Simulation summary

Ta2Nb2Ir5 intermetallic in Immm by TM (remark: doubtful: it includes the strain energy of another functional's geometry) -> mixing energy relative to Ta4Ir5 and Nb4Ir5 in the I4/mmm structure -0.009 meV/atom